First-principles data

At the r²SCAN with spin-orbit coupling level, tetragonal CuZn2GaTe4 (I-42m) shows a split-off energy Δ_0 at the VBM in r²SCAN of 0.621 eV, a r2SCAN spin splitting at the valence band maximum of 0.000 meV, a linear spin-splitting coefficient at the valence band maximum (r2SCAN) of 0.08 eV Å, a Rashba character of the spin texture around the valence band maximum in r²SCAN of 0.00 % and a r²SCAN VB-edge uniaxial spin fraction of 50 %. According to r²SCAN with spin-orbit coupling, cubic gallium monoarsenide has a split-off energy Δ_0 at the VBM in r²SCAN of 0.326 eV, a r2SCAN spin splitting at the valence band maximum of 0.000 meV, a CBM spin splitting (r2SCAN) of 0.000 meV, a r²SCAN linear spin-splitting constant α_CBM of 0.00 eV Å and a Rashba contribution to the spin texture at the conduction band edge (r2SCAN) of 0.00 %.